Simulation summary

Na-Sc co-doped wurtzite ZnO with 8.33% Na and 8.33% Sc on the cation sites, cell and ions relaxed to zero stress, single Zn₄₀Na₄Sc₄O₄₈ SQS cell
functional: r2SCAN
remark: not checked against measurements
kt2 (electromechanical coupling): 11.4 %